Simulation summary

Crystal	Symmetry	Theory	Mean atomic volume [Å^3/atom]
Nb4PdIn	P2/m	WC	18